Simulation summary

Formula & Symmetry & Theory & Remark & Result \\
\hline
trigonal Al$_3$As$_2$Sb & P3m1, #156 & PBEsol & - & elastic modulus C$_{13}$ 34.36 GPa; elastic modulus C$_{33}$ 127.1 GPa; elastic modulus C$_{44}$ 30.64 GPa; ν (Hill average) 0.269; empirical Vickers hardness estimate 5.288 GPa; aggregate compressional wave velocity V$_P$ 5.316 km s⁻¹ \\
tetragonal VPd$_2$Au & P4/mmm, #123 & PBEsol & - & elastic modulus C$_{13}$ 161.7 GPa; elastic modulus C$_{33}$ 263.5 GPa; elastic modulus C$_{44}$ 78.12 GPa; ν (Hill average) 0.353; aggregate compressional wave velocity V$_P$ 4.684 km s⁻¹; shear sound speed (polycrystalline) 2.229 km s⁻¹ \\
BeCu2I4 & I-42m & PBEsol & - & elastic modulus C$_{13}$ 23.64 GPa; elastic modulus C$_{33}$ 41.78 GPa; elastic modulus C$_{44}$ 22.13 GPa; aggregate compressional wave velocity V$_P$ 2.959 km s⁻¹; shear sound speed (polycrystalline) 1.651 km s⁻¹; θ$_D$ from the mean sound velocity 179.7 K \\
TiCo4Ag3 & I4/mmm & r2SCAN & doubtful & elastic modulus C$_{13}$ 101.5 GPa; elastic modulus C$_{33}$ 183.2 GPa; elastic modulus C$_{44}$ 81.88 GPa; maximum atom-resolved spin moment 1.784 μ_B; ν (Hill average) 0.319; aggregate compressional wave velocity V$_P$ 4.888 km s⁻¹ \\
Li2MgCdAs2 & P-4m2 & PBEsol & - & elastic modulus C$_{13}$ 29.26 GPa; elastic modulus C$_{33}$ 92.68 GPa; elastic modulus C$_{44}$ 36.49 GPa; ν (Hill average) 0.221; aggregate compressional wave velocity V$_P$ 4.811 km s⁻¹; shear sound speed (polycrystalline) 2.878 km s⁻¹ \\
rhombohedral Lu$_2$NS & R3m, #160 & PBEsol & - & elastic modulus C$_{13}$ 72.01 GPa; elastic modulus C$_{33}$ 291.9 GPa; elastic modulus C$_{44}$ 102.7 GPa; direction-averaged Drude plasma frequency 3.643 eV; ω$_p$ (basal plane) 4.244 eV; Drude plasma energy ħω_p along the c axis 1.949 eV \\
tetragonal MoCu$_2$ & I4/mmm, #139 & PBEsol & - & elastic modulus C$_{13}$ 179.2 GPa; elastic modulus C$_{33}$ 234.6 GPa; elastic modulus C$_{44}$ 128.7 GPa; direction-averaged Drude plasma frequency 7.077 eV; ω$_p$ (basal plane) 7.910 eV; Drude plasma energy ħω_p along the c axis 5.011 eV \\
tetragonal SnGe$_2$SiSe$_8$ & P$\bar{4}$, #81 & PBEsol & - & elastic modulus C$_{13}$ 19.56 GPa; elastic modulus C$_{33}$ 34.40 GPa; elastic modulus C$_{44}$ 18.95 GPa; ν (Hill average) 0.246; aggregate compressional wave velocity V$_P$ 2.633 km s⁻¹; shear sound speed (polycrystalline) 1.528 km s⁻¹ \\
LaYSeP & R3m & PBEsol & - & elastic modulus C$_{13}$ 62.38 GPa; elastic modulus C$_{33}$ 122.5 GPa; elastic modulus C$_{44}$ 68.58 GPa; direction-averaged Drude plasma frequency 4.358 eV; ω$_p$ (basal plane) 4.518 eV; Drude plasma energy ħω_p along the c axis 4.019 eV \\
rhombohedral Hf$_2$AlC & R$\bar{3}$m, #166 & PBEsol & - & elastic modulus C$_{13}$ 71.51 GPa; elastic modulus C$_{33}$ 247.3 GPa; elastic modulus C$_{44}$ 86.48 GPa; direction-averaged Drude plasma frequency 4.131 eV; ω$_p$ (basal plane) 4.806 eV; mean ρ$_0$ × λ over crystal directions 18.45 10⁻¹⁶ Ω m² \\
rhombohedral Hf$_2$Cu$_3$Ga & R$\bar{3}$m, #166 & PBEsol & - & elastic modulus C$_{13}$ 98.45 GPa; elastic modulus C$_{33}$ 243.8 GPa; elastic modulus C$_{44}$ 63.58 GPa; maximum atom-resolved spin moment 0.444 μ_B; ν (Hill average) 0.298; aggregate compressional wave velocity V$_P$ 4.533 km s⁻¹ \\
tetragonal TaIr & P4/mmm, #123 & AM05 & - & elastic modulus C$_{13}$ 224.5 GPa; elastic modulus C$_{33}$ 508.1 GPa; elastic modulus C$_{44}$ 155.2 GPa; ν (Hill average) 0.321; aggregate compressional wave velocity V$_P$ 4.851 km s⁻¹; shear sound speed (polycrystalline) 2.493 km s⁻¹ \\
rhombohedral Sr$_2$SbI & R$\bar{3}$m, #166 & r2SCAN & - & elastic modulus C$_{13}$ 14.62 GPa; elastic modulus C$_{33}$ 33.51 GPa; elastic modulus C$_{44}$ 14.27 GPa; ν (Hill average) 0.248; aggregate compressional wave velocity V$_P$ 3.157 km s⁻¹; shear sound speed (polycrystalline) 1.828 km s⁻¹ \\
rhombohedral La$_2$ZnPtO$_6$ & R$\bar{3}$, #148 & PBEsol & - & elastic modulus C$_{13}$ 121.6 GPa; elastic modulus C$_{33}$ 224.0 GPa; elastic modulus C$_{44}$ 54.78 GPa; ν (Hill average) 0.361; aggregate compressional wave velocity V$_P$ 5.273 km s⁻¹; shear sound speed (polycrystalline) 2.457 km s⁻¹ \\
tetragonal Ag$_2$ZnI$_4$ & P$\bar{4}$2m, #111 & GFN1-xTB (tight binding) & - & elastic modulus C$_{13}$ 13.08 GPa; elastic modulus C$_{33}$ 24.18 GPa; elastic modulus C$_{44}$ 10.42 GPa; ν (Hill average) 0.301; aggregate compressional wave velocity V$_P$ 2.227 km s⁻¹; shear sound speed (polycrystalline) 1.187 km s⁻¹ \\
rhombohedral Zr$_2$PtNiGe$_2$ & R3m, #160 & PBEsol & - & elastic modulus C$_{13}$ 100.8 GPa; elastic modulus C$_{33}$ 263.2 GPa; elastic modulus C$_{44}$ 71.30 GPa; ν (Hill average) 0.297; aggregate compressional wave velocity V$_P$ 5.267 km s⁻¹; shear sound speed (polycrystalline) 2.829 km s⁻¹ \\